Computed values

At the DFT (PBEsol) level, AlCo5IrMo (#38) ((100) in-plane biaxial strain of -0.5%) shows a strain energy per atom of 1.063 meV per atom and an avg. in-plane stress (+ = tension) of -2.687 GPa.

According to Stillinger-Weber (force field), Cd3HgSe2Te2 (#160) ((10-10) in-plane biaxial strain of -1%) has a strain energy per atom of 1.653 meV per atom and an avg. in-plane stress (+ = tension) of -0.867 GPa.

According to EAM (force field), NiAl4 (I4/m) (+2.4% biaxial strain in the (001) plane, other dimensions held) has a strain energy per atom of 9.241 meV per atom and an avg. in-plane stress (+ = tension) of 4.037 GPa.

According to MACE-MPA-0 (machine-learned potential), Ti2Nb4Mo8AlAg (C2/m) (+1.6% uniaxial strain along [100]) has a strain energy per atom of 1.630 meV per atom and a uniaxial stress (tension positive) of 1.917 GPa.

According to MACE-MPA-0 (machine-learned potential), Co9Fe2Pd (#156) (-2% uniaxial deformation along [0001]) has a strain energy per atom of 4.248 meV per atom and a uniaxial stress (tension positive) of -5.875 GPa.

According to PET-OMAD-S+D3(BJ) (machine-learned potential), O5Ta2 (#55) (-2% uniaxial deformation along [100]) has a strain energy per atom of 0.377 meV per atom and a uniaxial stress (tension positive) of -0.382 GPa.

At the DFT (PBEsol) level, BaCaHN (#186) (+2.4% uniaxial deformation along [0001]) shows a strain energy per atom of 2.177 meV per atom and a uniaxial stress (tension positive) of 1.649 GPa.

According to MACE-MPA-0 (machine-learned potential), Ge2Si7Sn3 (#156) ((11-20) in-plane biaxial strain of -1%) has a strain energy per atom of 1.964 meV per atom and an avg. in-plane stress (+ = tension) of -1.290 GPa.

At the SevenNet-l3i5 (machine-learned potential) level, Al6AsN5 (#146) ((0001) in-plane biaxial strain of -1%) shows a strain energy per atom of 2.641 meV per atom and an avg. in-plane stress (+ = tension) of -3.528 GPa.

At the DFT (PBEsol) level, AgCuHgSnTe4 (#82) (-3% uniaxial deformation along [100]) shows a strain energy per atom of 2.517 meV per atom and a uniaxial stress (tension positive) of -0.809 GPa.

According to rSCAN, AuBiPb (#156) ((0001) in-plane biaxial strain of +2%) (remark: doubtful) has a strain energy per atom of 2.395 meV per atom.

According to r2SCAN0, Mo3Te4 (#148) ((11-20) in-plane biaxial strain of -1.6%) has a strain energy per atom of 1.953 meV per atom and an avg. in-plane stress (+ = tension) of -0.859 GPa.

According to SevenNet-l3i5 (machine-learned potential), Magnéli phase O15V8 (+2.25% [010] uniaxial strain, lateral dimensions fixed) has a strain energy per atom of 5.518 meV per atom and a uniaxial stress (tension positive) of 4.758 GPa.

At the PET-MAD-S 1.6+D3(BJ) (machine-learned potential) level, AsGeSe (#52) ((001) in-plane biaxial strain of +1.5%) shows a strain energy per atom of 3.112 meV per atom and an avg. in-plane stress (+ = tension) of 1.272 GPa.

According to MS0, MgCdGe (F-43m) (+2.25% uniaxial strain along [111]) has a strain energy per atom of 1.965 meV per atom and a uniaxial stress (tension positive) of 1.393 GPa.

At the PET-OMat-S (machine-learned potential) level, Ti3Pd2PtIn3 (P-62m) (+1.2% uniaxial strain along [0001]) shows a strain energy per atom of 0.127 meV per atom and a uniaxial stress (tension positive) of 0.209 GPa.

According to DFT (r2SCAN), As5BGa2In2 (#8) (-1% uniaxial deformation along [100]) has a strain energy per atom of 0.983 meV per atom and a uniaxial stress (tension positive) of -1.350 GPa.

According to MACE-MPA-0 (machine-learned potential), H2Np (#225) ((001) in-plane biaxial strain of +2.4%) (remark: not the ground state) has a strain energy per atom of 2.098 meV per atom and an avg. in-plane stress (+ = tension) of 1.281 GPa.

At the DFT (PBEsol) level, Ba2BiHgSb (#36) ((001) in-plane biaxial strain of +1.5%, no out-of-plane cell relaxation) shows a strain energy per atom of 3.956 meV per atom and an avg. in-plane stress (+ = tension) of 1.187 GPa.

At the DFT (PBEsol) level, Al10MgO16 (#160) (+1.6% [1-100] uniaxial strain, lateral dimensions fixed) shows a strain energy per atom of 2.602 meV per atom and a uniaxial stress (tension positive) of 5.965 GPa.

According to rigid-ion Morse (force field), Li2O3Si (#36) (+3.6% [010] uniaxial strain, lateral dimensions fixed) has a strain energy per atom of 4.966 meV per atom and a uniaxial stress (tension positive) of 4.169 GPa.

According to MACE-MPA-0 (machine-learned potential), HfSiO4 (I41/amd) (+1% biaxial strain in the (001) plane, other dimensions held) has a strain energy per atom of 3.041 meV per atom and an avg. in-plane stress (+ = tension) of 4.257 GPa.

At the DFT (PBEsol) level, NiAs-type AuSn ((0001) in-plane biaxial strain of -2%) (remark: doubtful) shows a strain energy per atom of 9.960 meV per atom.

According to DFT (PBEsol), Cu4STe5Zr2 (#8) ((001) in-plane biaxial strain of +3%) has a strain energy per atom of 12.02 meV per atom and an avg. in-plane stress (+ = tension) of 2.591 GPa.